Computed values

1. bare Mo(110) slab, surface Mo atom (bonded to H and 10 Mo, and to C of the adsorbate; level with the adsorbate-free surface's top heavy atom; one of 3 alike) beside intact adsorbed Hf(MeCp)2Me(OMe), θ = 0.65 nm⁻²: r2SCAN on r2SCAN+rVV10 geometries (remark: partly dissociated, with a bond stretched by over 18%; at best metastable, as a reacted form is lower) Bader charge of Mo (ground state) 0.10 e, Bader charge of Mo (with the core hole, counting its charge) -0.34 e, range of the initial-state Mo 3d5/2 shifts over the like atoms (highest less lowest) 0.15 eV